Computed values

| compound | case | functional | remark | result |
|---|---|---|---|---|
| Si–C bond cleavage by aqueous F⁻ in the low-k organosilicate cluster model Si(OH)3-CH3 | 4 further explicit waters, etchant at 1 mol/L, associative path | PBE0-D3(BJ)/SMD//B3LYP-D4 | this method missed its lab check; the change with temperature is unreliable | log₁₀(k_TST/s⁻¹) per bond (80 °C, [etchant] = 1 M) -11.9 |
| hydroxylated anatase TiO2(001) [4.7 terminal OH nm⁻², 4.7 OH nm⁻² → Cl] | removal of one surface atom as TiCl4(g), 1.28 nm² cell | HSE06//r2SCAN+rVV10 | not checked against measurements; an upper bound | removal energy of the most easily removed site found, with surface species providing any ligands 4.90 eV |